We ran DD-PBE0 on HSE06 geometries on the Se-N pair (Se_Si–N_Si) in Si (charge 0, spin 1/2, about C3v symmetry, nucleus: Si with 4 Si at 2.35 to 2.41 Å, 5.91 Å from the atom with the most spin, mean of 6 alike) (remark: the cell is far too small for this state; sensitive to the k-mesh) and found that its N↑ − N↓ in the atom's Voronoi cell is 0.007 electrons.

When the vacancy-C pair (v_B–C_B) in h-BN (at the measured lattice, charge 0, spin 1, about Cs symmetry, nucleus: C with 3 N at 1.30 to 1.40 Å, part of the defect, 3.97 Å from the atom with the most spin) is calculated with r²SCAN on HSE06 geometries (remark: not fully relaxed), the N↑ − N↓ in the atom's Voronoi cell is -0.007 electrons.

We ran PBEsol on HSE06 geometries on a Ge dopant on a La site (Ge_La) in hexagonal La₂O₃ (charge 0, spin 1/2, about C3v symmetry, nucleus: La with 7 O at 2.36 to 2.76 Å, 3.91 Å from the atom with the most spin, mean of 6 alike) (remark: this charge is never the stable one) and found that its N↑ − N↓ in the atom's Voronoi cell is 0.007 electrons.

We ran PBEsol on HSE06 geometries on a Co dopant on a Hf site (Co_Hf) in HfZrO₄ in Pc (polar orthorhombic phase, Hf and Zr in alternate (001) planes, charge 0, spin 5/2, about C1 symmetry, nucleus: Hf with 7 O at 2.01 to 2.35 Å, 3.97 Å from the atom with the most spin) (remark: a lower, rearranged state exists) and found that its N↑ − N↓ in the atom's Voronoi cell is -0.002 electrons.